Crystal & Symmetry & Functional & Result \\
\hline
Ta2Ir2SnSi & Pm, no. 6 & r²SCAN & mean Bader basin volume (Ta) 14.6 Å³; mean Bader basin volume (Ir) 23.8 Å³; mean Bader basin volume (Sn) 19.2 Å³; mean Bader basin volume (Si) 15.3 Å³ \\
K2LaPaSe4 & P2/m & r2SCAN+rVV10 & mean Bader basin volume (K) 21.4 Å³; mean Bader basin volume (La) 22.4 Å³; mean Bader basin volume (Pa) 23.4 Å³; mean Bader basin volume (Se) 39.1 Å³ \\
α-NaMnO2 & C2/m & r2SCAN+U & mean Bader basin volume (Na) 7.6 Å³; mean Bader basin volume (Mn) 8.3 Å³; mean Bader basin volume (O) 13.6 Å³ \\
InMo4Se8 & F-43m, no. 216 & r²SCAN & mean Bader basin volume (In) 19.7 Å³; mean Bader basin volume (Mo) 14.5 Å³; mean Bader basin volume (Se) 25.4 Å³ \\
Ca3Ni2Sn3 & Cmcm, no. 63 & r²SCAN & mean Bader basin volume (Ca) 14.8 Å³; mean Bader basin volume (Ni) 21.0 Å³; mean Bader basin volume (Sn) 33.2 Å³ \\
ordered Ba0.1Sr0.4Ca0.5 & P4/mmm, no. 123 & r²SCAN & mean Bader basin volume (Ba) 45.6 Å³; mean Bader basin volume (Sr) 34.2 Å³; mean Bader basin volume (Ca) 64.5 Å³ \\
HgCdSe2 & P3m1 & r2SCAN+rVV10 & mean Bader basin volume (Hg) 27.1 Å³; mean Bader basin volume (Cd) 22.3 Å³; mean Bader basin volume (Se) 32.8 Å³ \\
VW2Mo5 & I4/mmm, no. 139 & r²SCAN & mean Bader basin volume (V) 10.7 Å³; mean Bader basin volume (W) 16.9 Å³; mean Bader basin volume (Mo) 15.8 Å³ \\
ScSi & Pnma, no. 62 & r²SCAN & mean Bader basin volume (Sc) 11.8 Å³; mean Bader basin volume (Si) 24.3 Å³ \\
Nb18P3O50 & P1, no. 1 & r²SCAN & mean Bader basin volume (Nb) 9.5 Å³; mean Bader basin volume (P) 6.3 Å³; mean Bader basin volume (O) 15.1 Å³ \\
C14H12N2NiO4 & P21/c, no. 14 & r2SCAN+rVV10 & mean Bader basin volume (N) 10.7 Å³; mean Bader basin volume (H) 5.9 Å³; mean Bader basin volume (Ni) 11.4 Å³; mean Bader basin volume (C) 10.2 Å³; mean Bader basin volume (O) 14.4 Å³ \\
Ba4Co3NbO12 & P1 & r2SCAN+U & mean Bader basin volume (Ba) 21.3 Å³; mean Bader basin volume (Co) 6.9 Å³; mean Bader basin volume (Nb) 8.9 Å³; mean Bader basin volume (O) 11.9 Å³ \\
Y3Mg3PdCuGa & P-6, no. 174 & r²SCAN & mean Bader basin volume (Y) 17.8 Å³; mean Bader basin volume (Mg) 8.8 Å³; mean Bader basin volume (Pd) 38.3 Å³; mean Bader basin volume (Cu) 40.5 Å³; mean Bader basin volume (Ga) 38.5 Å³ \\
CaLa3Zn4 & P4/mmm, no. 123 & r²SCAN & mean Bader basin volume (Ca) 15.4 Å³; mean Bader basin volume (La) 25.9 Å³; mean Bader basin volume (Zn) 28.8 Å³ \\
C4H8CuN2O4 & P21/c, no. 14 & r2SCAN+rVV10 & mean Bader basin volume (N) 12.1 Å³; mean Bader basin volume (H) 4.1 Å³; mean Bader basin volume (Cu) 10.6 Å³; mean Bader basin volume (C) 6.1 Å³; mean Bader basin volume (O) 15.1 Å³ \\
YAuTe2 & Cc, no. 9 & r2SCAN+rVV10 & mean Bader basin volume (Y) 16.0 Å³; mean Bader basin volume (Au) 27.9 Å³; mean Bader basin volume (Te) 38.4 Å³ \\
Am2AlH7 & C2/c, no. 15 & r²SCAN & mean Bader basin volume (Am) 21.5 Å³; mean Bader basin volume (Al) 4.4 Å³; mean Bader basin volume (H) 8.5 Å³ \\
TiMn2C & P4/nmm, no. 129 & r²SCAN & mean Bader basin volume (Ti) 8.4 Å³; mean Bader basin volume (Mn) 13.7 Å³; mean Bader basin volume (C) 12.4 Å³ \\
Ni2Si & P-62m, no. 189 & r²SCAN & mean Bader basin volume (Ni) 10.8 Å³; mean Bader basin volume (Si) 10.5 Å³ \\
RhPd3B2 & C2/m, no. 12 & r²SCAN & mean Bader basin volume (Rh) 14.9 Å³; mean Bader basin volume (Pd) 15.6 Å³; mean Bader basin volume (B) 6.6 Å³ \\
NiIrF6 & P-31c, no. 163 & r2SCAN+U & mean Bader basin volume (Ni) 8.7 Å³; mean Bader basin volume (Ir) 11.9 Å³; mean Bader basin volume (F) 12.4 Å³ \\
Ni3Rh8 & C2/m, no. 12 & r²SCAN & mean Bader basin volume (Ni) 10.6 Å³; mean Bader basin volume (Rh) 14.0 Å³ \\
C16H22O14P4Pr2 & P-1, no. 2 & r2SCAN+rVV10 & mean Bader basin volume (Pr) 17.1 Å³; mean Bader basin volume (H) 5.0 Å³; mean Bader basin volume (C) 10.5 Å³; mean Bader basin volume (P) 3.5 Å³; mean Bader basin volume (O) 17.3 Å³ \\
beta-Cu2HgI4 & I-42m & r2SCAN+rVV10 & mean Bader basin volume (Cu) 16.6 Å³; mean Bader basin volume (Hg) 27.8 Å³; mean Bader basin volume (I) 40.9 Å³ \\